Computed values

Compound; Space group; Case; Theory; Remark; Result
Zr2Ru3Si4; C2/c; -; r2SCAN; -; incompressibility 207 GPa
Zr3PtC; Cmcm; -; r2SCAN; -; "ρ 9.02 g/cm³; energy above the convex hull of competing phases -16 meV/atom; cohesive energy per atom 7.02 eV atom⁻¹; N(EF) 0.52 per eV per atom"
Zr8O2N3; R-3m; -; r2SCAN; -; "ρ 6.91 g/cm³; energy above the convex hull of competing phases 106 meV/atom; cohesive energy per atom 6.79 eV atom⁻¹; N(EF) 0.46 per eV per atom"
Al16Sb15AsO48; R3; -; optB86b-vdW; -; net magnetization 0.0 μB per atom
Ba4Sr2B36NH; Cm; NM calculation; r2SCAN; -; "ρ 3.93 g/cm³; cohesive energy per atom 5.96 eV atom⁻¹; N(EF) 0.004 per eV per atom"
CaSbF5; Cc; -; r2SCAN; -; net magnetization 0.0 μB per atom
Ti6Sn2As; P-62m; -; r2SCAN; -; net magnetization 0.0 μB per atom
MgHgSe2; I-42d; -; r2SCAN; -; "ρ 5.71 g/cm³; energy above the convex hull of competing phases 17 meV/atom; cohesive energy per atom 2.66 eV atom⁻¹"
Tb2In3Pb3; P4mm; -; r2SCAN+rVV10; -; "mean specific surface energy of the Wulff polyhedron 0.77 J m-2; ECS flatness 1.11; elongation ratio of the Wulff shape 1; Wulff crystal sphericity 0.93; 5 nm particle formation energy -0.321 eV atom⁻¹"
1T-HfSe2; P-3m1; -; vdW-DF3-opt2; -; net magnetization 0.0 μB per atom
Ti3SnO8; P2/m; ion: Cu, by: interstitial, directions: 1; r2SCAN (on a learned potential's structures, which DFT didn't relax again where its forces were small, with any size correction from that potential's own relaxations); -; lowest energy barrier for long-range migration of interstitial Cu 0.227 eV
Ba8Cr7SbF40; P1; -; r2SCANh; the magnetic order is undecided; net magnetization 0.1 μB per atom
ThPt2Al2; P4/nmm; -; r2SCAN; the magnetic order is undecided; "maximum local magnetic moment 0.08 μB; saturation magnetization 0.03 T; modulus of the electron spin polarization P(EF) 3 %"
Cd4Te3Se; Pmm2; -; HSE06+D3; -; "calculated minimum direct band gap 1.48 eV; bandgap calculated with spin–orbit coupling (SOC) 1.24 eV; ρ 5.92 g/cm³; energy above the convex hull of competing phases 9 meV/atom"
ZnMn2S4; I41/amd; -; HSE06; the magnetic order is undecided; net magnetization 0.0 μB per atom
NdPdGa3; I-4m2; (1 0 3) surface plane; RPBE; -; "DFT-RPBE adsorption energy E_ads of C 3.005 eV; CH3 adsorption energy using the revised PBE functional of Hammer, Hansen and Nørskov 0.69 eV; RPBE ΔΔE_ads (C − CH3) 2.32 eV"
HfMoTc; Cmcm; (1 3 1) surface plane; r2SCAN; -; workfunction 4.4 eV
spinel CdAl2O4; Fd-3m; -; r2SCAN; -; volume per atom 10 Å³ per atom
Hf5RhSb2; I4/mcm; neutral Hf vacancy; r2SCAN; -; change in net magnetic moment per vacancy 1.1 μB
Pt2CuZn; P4/mmm; -; r2SCAN; -; "ρ 15.61 g/cm³; energy above the convex hull of competing phases 2 meV/atom; cohesive energy per atom 4.60 eV atom⁻¹; N(EF) 0.35 per eV per atom"
Nb2W3Mo2; R-3m; (20-25) surface plane; r2SCAN; -; specific surface energy 3.4 J m-2
LiNb2O5; Cmcm; (1 1 0) surface plane; r2SCAN; -; workfunction 3.0 eV
BaIrF6; R-3; (11-20) surface plane; r2SCAN; -; Ead of H using r²SCAN -0.697 eV
Ti2FeRu4RhB2; P2/m; (0 0 1) surface plane; r2SCAN; -; specific surface energy 2.6 J m-2
BaPtAs; P213; (210) surface; r2SCAN; -; r2SCAN E_ads(CO2, molecular) -1.43 eV
Hf4C3; C2/m; (3 1 -1) surface plane; r2SCAN; on (31−1), O next to Hf, H to C and Hf; "dissociation barrier of adsorbed H2O (r2SCAN) 0.15 eV; TS energy for H2O bond scission calculated with the r2SCAN meta-GGA -0.775 eV"
Ti5Te; C2/m; (2 0 1) surface plane; r2SCAN; -; workfunction 3.3 eV
PbTiO4; P2/c; (0 1 0) surface plane; r2SCAN; -; ionization energy 7.3 eV
CdInPSe; R3m; Mn on In's site; r2SCAN+rVV10, against HSE06's band edges; -; "acceptor ionisation energy (EA − EV) 0.34 eV; depth of the deepest CTL from the closest band edge 0.34 eV"
Ni2Bi3; R-3c; -; r2SCAN; -; "ρ 11.15 g/cm³; cohesive energy per atom 3.20 eV atom⁻¹; N(EF) 0.55 per eV per atom"
anorpiment (As2S3); -; P atom occupying a S lattice site (P_S); the study of a defect (r2SCAN+rVV10, against HSE06's band edges); -; E_f(defect) at EF = (EV + EC)/2 for the most favorable chemical potentials 1.76 eV
Ca2RhIrO6; C2/m; neutral O vacancy; r2SCAN; -; change in net magnetic moment per vacancy 0.75 μB